Calculations on Pd6PtGa (space group P4/mmm) with DFT (r2SCAN) yield a ħω_p of 4.53 eV, a Fermi-surface rms average of vF of 3.44 ×10⁵ m/s, a product of resistivity and mean free path of 10.1 ×10⁻¹⁶ Ω m², an ωp,min of 3.73 eV, a maximum plasma frequency of 4.88 eV and a resistivity scaling figure of merit ρλ for the best axis of 9.13 ×10⁻¹⁶ Ω m².

Calculations on Pt5B2 (space group C2/c) with DFT (r2SCAN) yield a ħω_p of 3.57 eV, a Fermi-surface rms average of vF of 4.52 ×10⁵ m/s, a product of resistivity and mean free path of 18.5 ×10⁻¹⁶ Ω m², an ωp,min of 3.18 eV, a maximum plasma frequency of 3.79 eV and a resistivity scaling figure of merit ρλ for the best axis of 16.3 ×10⁻¹⁶ Ω m².

With DFT (r2SCAN), we obtain for Fe21Zr2B6 (space group Fm-3m) a ħω_p of 2.54 eV, a Fermi-surface rms average of vF of 2.33 ×10⁵ m/s, a product of resistivity and mean free path of 23.2 ×10⁻¹⁶ Ω m² and a degree of spin polarization of the current of 58 %.

Calculations on YbPdC2O6 (space group P-1) with DFT (r2SCAN) yield a ħω_p of 0.55 eV, a Fermi-surface rms average of vF of 0.55 ×10⁵ m/s, a product of resistivity and mean free path of 102 ×10⁻¹⁶ Ω m², an ωp,min of 0.35 eV, a maximum plasma frequency of 0.72 eV and a resistivity scaling figure of merit ρλ for the best axis of 65.1 ×10⁻¹⁶ Ω m².

With r²SCAN+rVV10, we obtain for InNiTe2 (space group I-42d) a ħω_p of 2.59 eV, a Fermi-surface rms average of vF of 3.73 ×10⁵ m/s, a product of resistivity and mean free path of 30.0 ×10⁻¹⁶ Ω m², an ωp,min of 2.48 eV, a maximum plasma frequency of 2.78 eV and a resistivity scaling figure of merit ρλ for the best axis of 26.5 ×10⁻¹⁶ Ω m².

Calculations on Ta6Ni16Si7 (space group Fm-3m) with DFT (r2SCAN) yield a ħω_p of 1.78 eV, a Fermi-surface rms average of vF of 1.66 ×10⁵ m/s and a product of resistivity and mean free path of 30.1 ×10⁻¹⁶ Ω m².

With DFT (r2SCAN), we obtain for Pd2NiHf (space group P4/mmm) a ħω_p of 2.56 eV, a Fermi-surface rms average of vF of 5.33 ×10⁵ m/s, a product of resistivity and mean free path of 50.0 ×10⁻¹⁶ Ω m², an ωp,min of 2.50 eV, a maximum plasma frequency of 2.69 eV and a resistivity scaling figure of merit ρλ for the best axis of 43.5 ×10⁻¹⁶ Ω m².

Calculations on Rh2HfMg (space group Fm-3m) with DFT (r2SCAN) yield a ħω_p of 3.09 eV, a Fermi-surface rms average of vF of 5.22 ×10⁵ m/s and a product of resistivity and mean free path of 29.0 ×10⁻¹⁶ Ω m².

With DFT (r2SCAN), we obtain for Cu7Sr2 (space group R-3m) a ħω_p of 3.44 eV, a Fermi-surface rms average of vF of 4.15 ×10⁵ m/s, a product of resistivity and mean free path of 21.0 ×10⁻¹⁶ Ω m², an ωp,min of 3.38 eV, a maximum plasma frequency of 3.54 eV and a resistivity scaling figure of merit ρλ for the best axis of 17.6 ×10⁻¹⁶ Ω m².

Calculations on Sc5GaSn3 (space group P63/mcm) with DFT (r2SCAN) yield a ħω_p of 2.38 eV, a Fermi-surface rms average of vF of 2.24 ×10⁵ m/s, a product of resistivity and mean free path of 20.9 ×10⁻¹⁶ Ω m², an ωp,min of 1.97 eV, a maximum plasma frequency of 3.04 eV and a resistivity scaling figure of merit ρλ for the best axis of 13.3 ×10⁻¹⁶ Ω m².

With DFT (r2SCAN), we obtain for HfZrTiNi2Pd2As4 (space group Pm) a ħω_p of 1.18 eV, a Fermi-surface rms average of vF of 2.56 ×10⁵ m/s, a product of resistivity and mean free path of 97.4 ×10⁻¹⁶ Ω m², an ωp,min of 1.05 eV, a maximum plasma frequency of 1.36 eV and a resistivity scaling figure of merit ρλ for the best axis of 75.6 ×10⁻¹⁶ Ω m².

With DFT (r2SCAN), we obtain for PdZr2Si2 (space group C2/m) a ħω_p of 2.78 eV, a Fermi-surface rms average of vF of 3.49 ×10⁵ m/s, a product of resistivity and mean free path of 23.7 ×10⁻¹⁶ Ω m², an ωp,min of 2.46 eV, a maximum plasma frequency of 3.00 eV and a resistivity scaling figure of merit ρλ for the best axis of 21.0 ×10⁻¹⁶ Ω m².

Calculations on SrCaGaSi (space group Amm2) with DFT (r2SCAN) yield a ħω_p of 2.38 eV, a Fermi-surface rms average of vF of 4.39 ×10⁵ m/s, a product of resistivity and mean free path of 39.4 ×10⁻¹⁶ Ω m², an ωp,min of 1.06 eV, a maximum plasma frequency of 3.58 eV and a resistivity scaling figure of merit ρλ for the best axis of 17.8 ×10⁻¹⁶ Ω m².

With DFT (r2SCAN), we obtain for Cr5Si3 (space group I4/mcm) a ħω_p of 1.35 eV, a Fermi-surface rms average of vF of 1.23 ×10⁵ m/s, a product of resistivity and mean free path of 36.3 ×10⁻¹⁶ Ω m², an ωp,min of 1.01 eV, a maximum plasma frequency of 1.86 eV and a resistivity scaling figure of merit ρλ for the best axis of 21.2 ×10⁻¹⁶ Ω m².

Calculations on GaCuPd4 (space group Cmmm) with DFT (r2SCAN) yield a ħω_p of 5.55 eV, a Fermi-surface rms average of vF of 7.15 ×10⁵ m/s, a product of resistivity and mean free path of 12.1 ×10⁻¹⁶ Ω m², an ωp,min of 4.77 eV, a maximum plasma frequency of 6.24 eV and a resistivity scaling figure of merit ρλ for the best axis of 9.91 ×10⁻¹⁶ Ω m².

Calculations on ZnRuBa2N (space group P4/mmm) with r²SCAN+rVV10 yield a ħω_p of 4.46 eV, a Fermi-surface rms average of vF of 6.16 ×10⁵ m/s, a product of resistivity and mean free path of 15.7 ×10⁻¹⁶ Ω m², an ωp,min of 3.63 eV, a maximum plasma frequency of 5.78 eV and a resistivity scaling figure of merit ρλ for the best axis of 10.3 ×10⁻¹⁶ Ω m².

With DFT (r2SCAN), we obtain for Sc2TiIr3 (space group P4/mmm) a ħω_p of 4.44 eV, a Fermi-surface rms average of vF of 5.37 ×10⁵ m/s, a product of resistivity and mean free path of 14.2 ×10⁻¹⁶ Ω m², an ωp,min of 2.87 eV, a maximum plasma frequency of 6.53 eV and a resistivity scaling figure of merit ρλ for the best axis of 6.73 ×10⁻¹⁶ Ω m².

With DFT (r2SCAN), we obtain for Rh6WTa (space group P4/mmm) a ħω_p of 5.21 eV, a Fermi-surface rms average of vF of 5.32 ×10⁵ m/s, a product of resistivity and mean free path of 10.2 ×10⁻¹⁶ Ω m², an ωp,min of 4.93 eV, a maximum plasma frequency of 5.34 eV and a resistivity scaling figure of merit ρλ for the best axis of 9.78 ×10⁻¹⁶ Ω m².

Calculations on LaNi4Sn6 (space group Fmm2) with DFT (r2SCAN) yield a ħω_p of 3.24 eV, a Fermi-surface rms average of vF of 4.15 ×10⁵ m/s, a product of resistivity and mean free path of 20.7 ×10⁻¹⁶ Ω m², an ωp,min of 2.98 eV, a maximum plasma frequency of 3.55 eV and a resistivity scaling figure of merit ρλ for the best axis of 17.4 ×10⁻¹⁶ Ω m².

With DFT (r2SCAN), we obtain for GaMg4Ba2Ge3 (space group P-4m2) a ħω_p of 3.37 eV, a Fermi-surface rms average of vF of 4.99 ×10⁵ m/s, a product of resistivity and mean free path of 25.4 ×10⁻¹⁶ Ω m², an ωp,min of 1.22 eV, a maximum plasma frequency of 4.03 eV and a resistivity scaling figure of merit ρλ for the best axis of 18.5 ×10⁻¹⁶ Ω m².

Calculations on Zn6Au5Mn (space group Immm) with DFT (r2SCAN) yield a ħω_p of 6.49 eV, a Fermi-surface rms average of vF of 9.56 ×10⁵ m/s, a product of resistivity and mean free path of 12.4 ×10⁻¹⁶ Ω m², an ωp,min of 6.28 eV, a maximum plasma frequency of 6.62 eV and a resistivity scaling figure of merit ρλ for the best axis of 12.1 ×10⁻¹⁶ Ω m².

With DFT (r2SCAN), we obtain for Au6Sr5 (space group Cmmm) a ħω_p of 3.62 eV, a Fermi-surface rms average of vF of 6.03 ×10⁵ m/s, a product of resistivity and mean free path of 24.9 ×10⁻¹⁶ Ω m², an ωp,min of 2.80 eV, a maximum plasma frequency of 4.47 eV and a resistivity scaling figure of merit ρλ for the best axis of 16.8 ×10⁻¹⁶ Ω m².

Calculations on PaCdI2F6 (space group Cmmm) with r²SCAN+rVV10 yield a ħω_p of 3.11 eV, a Fermi-surface rms average of vF of 13.8 ×10⁵ m/s, a product of resistivity and mean free path of 69.9 ×10⁻¹⁶ Ω m², an ωp,min of 0.01 eV, a maximum plasma frequency of 5.39 eV and a resistivity scaling figure of merit ρλ for the best axis of 23.3 ×10⁻¹⁶ Ω m².

With r²SCAN+rVV10, we obtain for Eu2TlSe3 (space group Immm) a ħω_p of 2.32 eV, a Fermi-surface rms average of vF of 2.31 ×10⁵ m/s, a product of resistivity and mean free path of 31.5 ×10⁻¹⁶ Ω m², an ωp,min of 0.63 eV, a maximum plasma frequency of 3.81 eV and a resistivity scaling figure of merit ρλ for the best axis of 14.8 ×10⁻¹⁶ Ω m².

Calculations on Ga4Pd2Y5 (space group Pbam) with DFT (r2SCAN) yield a ħω_p of 2.79 eV, a Fermi-surface rms average of vF of 3.40 ×10⁵ m/s, a product of resistivity and mean free path of 23.5 ×10⁻¹⁶ Ω m², an ωp,min of 1.69 eV, a maximum plasma frequency of 3.84 eV and a resistivity scaling figure of merit ρλ for the best axis of 14.2 ×10⁻¹⁶ Ω m².

Calculations on AuCuTi2 (space group P4mm) with DFT (r2SCAN) yield a ħω_p of 3.94 eV, a Fermi-surface rms average of vF of 4.24 ×10⁵ m/s, a product of resistivity and mean free path of 13.9 ×10⁻¹⁶ Ω m², an ωp,min of 3.10 eV, a maximum plasma frequency of 4.29 eV and a resistivity scaling figure of merit ρλ for the best axis of 11.5 ×10⁻¹⁶ Ω m².

Calculations on RuCa3 (space group Cmcm) with r²SCAN+rVV10 yield a ħω_p of 3.20 eV, a Fermi-surface rms average of vF of 4.51 ×10⁵ m/s, a product of resistivity and mean free path of 22.7 ×10⁻¹⁶ Ω m², an ωp,min of 2.63 eV, a maximum plasma frequency of 3.85 eV and a resistivity scaling figure of merit ρλ for the best axis of 15.6 ×10⁻¹⁶ Ω m².

With DFT (r2SCAN), we obtain for Nb9Te8 (space group P1) a ħω_p of 1.16 eV, a Fermi-surface rms average of vF of 1.56 ×10⁵ m/s, a product of resistivity and mean free path of 61.7 ×10⁻¹⁶ Ω m², an ωp,min of 0.63 eV, a maximum plasma frequency of 1.53 eV and a resistivity scaling figure of merit ρλ for the best axis of 36.6 ×10⁻¹⁶ Ω m².

Calculations on Al3Au4La2Ge (space group P-4m2) with DFT (r2SCAN) yield a ħω_p of 4.75 eV, a Fermi-surface rms average of vF of 6.05 ×10⁵ m/s, a product of resistivity and mean free path of 14.0 ×10⁻¹⁶ Ω m², an ωp,min of 3.19 eV, a maximum plasma frequency of 5.36 eV and a resistivity scaling figure of merit ρλ for the best axis of 11.4 ×10⁻¹⁶ Ω m².

With DFT (r2SCAN), we obtain for Sr2Au4ZnSn3 (space group P-4m2) a ħω_p of 4.83 eV, a Fermi-surface rms average of vF of 7.29 ×10⁵ m/s, a product of resistivity and mean free path of 16.5 ×10⁻¹⁶ Ω m², an ωp,min of 4.38 eV, a maximum plasma frequency of 5.04 eV and a resistivity scaling figure of merit ρλ for the best axis of 14.3 ×10⁻¹⁶ Ω m².

Calculations on Pt2Mg4Ca (space group P42/mnm) with DFT (r2SCAN) yield a ħω_p of 5.10 eV, a Fermi-surface rms average of vF of 7.31 ×10⁵ m/s, a product of resistivity and mean free path of 15.0 ×10⁻¹⁶ Ω m², an ωp,min of 4.87 eV, a maximum plasma frequency of 5.51 eV and a resistivity scaling figure of merit ρλ for the best axis of 12.6 ×10⁻¹⁶ Ω m².

With DFT (r2SCAN), we obtain for InMgY (space group P63/mmc) a ħω_p of 3.10 eV, a Fermi-surface rms average of vF of 7.14 ×10⁵ m/s, a product of resistivity and mean free path of 38.5 ×10⁻¹⁶ Ω m², an ωp,min of 2.81 eV, a maximum plasma frequency of 3.62 eV and a resistivity scaling figure of merit ρλ for the best axis of 29.2 ×10⁻¹⁶ Ω m².